Simulation summary

- MoLi3O3F3 (#146), neutral Li vacancy (site 2 of 3), 40 atoms/cell: HSE06 theoretical widest gap near the Fermi level 4.702 eV, theoretical gap between filled and empty levels 0.241 eV, net spin moment of the cell 1 μB, largest spin moment on one atom 0.215 μB
- AlBa3O5 (#140): GAM density of states within about 0.4 eV of the Fermi level 0.866 states/eV per atom
- AlRu4Ta2Ti (#123): r2SCAN volume 14.8 Å³/atom
- (110) Pd3NbZr4 surface (#123), t_film = 7.2 Å: r²SCAN+D3(BJ) density of states within about 0.2 eV of the Fermi level 1.275 states/eV per atom
- (001) NbAl2KO6 surface (#15), t_film = 8.5 Å: MACE-MPA-0+D3(BJ) (machine-learned potential) surface energy 1.17 J/m2
- Nb3WMn8 (P3m1), neutral Mn vacancy (site 3 of 4), 36-atom cell, from the pure elements: r2SCAN defect formation energy 1.94 eV
- WTaAs3 (C2/m), (001) surface, 8.0 Å film: HSE06 theoretical band gap 0.00 eV
- (11-20) TlVF2 surface (#166), t_film = 8.2 Å: r²SCAN+D3(BJ)-ATM (remark: doubtful: it includes the strain energy of another functional's geometry) surface energy 0.73 J/m2
- NaGaO2, (010) film, about 7 Å thick, with K for the outermost Na: HSE06 ionization energy 5.95 eV
- TlCO2H, film, in (001) orientation,, ~9 Å thick: optB88-vdW ionization energy 6.40 eV
- (11-20) AgLiC2 surface (#187), t_film = 5.6 Å: LDA electron affinity 4.31 eV
- (11-20) SrBaO2 surface (#187), t_film = 3.6 Å: PBEsol surface energy 0.46 J/m2
- Sn2GeSi (#186), neutral Sn vacancy (next to 1 Ge and 3 Sn), 32-atom cell, μ_i = μ_i(pure element): r2SCAN defect formation energy 0.87 eV
- ScRh6Ga5 (C2/m), neutral Rh vacancy (next to 7 Ga, 6 Rh and 1 Sc), 36-atom cell, from the pure elements: r2SCAN defect formation energy 1.48 eV
- (100) Al2Ni surface (#71), t_film = 6.2 Å: TM (remark: doubtful) work function 4.60 eV
- SnIrMn2Sc3Ge2 (#38): PBEsol volume 17.0 Å³/atom
- Sn3Si5 (#25), neutral F in an interstitial position, 32-atom cell, Si-rich growth conditions: WC (remark: doubtful: it includes the strain energy of another functional's geometry) defect formation energy -2.37 eV
- InGa5P6 (Pm), neutral Ga vacancy (site 2 of 5), 24-atom cell, from the pure elements: vdW-DF-C09 (remark: doubtful: it includes the strain energy of another functional's geometry) defect formation energy 4.09 eV
- rutile (TiO2), substitutional Br impurity at the O site, Br doping level: 3.12%: HISS theoretical widest gap near the Fermi level 2.945 eV, theoretical gap between filled and empty levels 0.791 eV, net spin moment of the cell 1 μB, largest spin moment on one atom 0.620 μB; vs experiment: undoped TiO2 (rutile, P42/mnm): band gap 3.1 eV (bulk)
- AlPd2Sr (#59): PET-MAD-S 1.6 (machine-learned potential) bulk modulus 56 GPa
- (10-10) SnPd2Y surface (#194), t_film = 7.8 Å: HISS density of states within about 0.2 eV of the Fermi level 0.575 states/eV per atom
- CoRh2, film, in (0001) orientation,, ~13 Å slab cut parallel to the {111} planes of the cubic parent structure: PBEsol work function 5.35 eV
- La2VPt3Si4 (P-4m2), Zn substituting for Si (site 2 of 3), 1 in 16: HSEsol (remark: doubtful) net spin moment of the cell 10.25 μB
- Pt5Cr (#65): r2SCAN density of states within about 0.2 eV of the Fermi level 1.255 states/eV per atom, spin polarisation near the Fermi level 39.13 %, largest spin moment on one atom 3.107 μB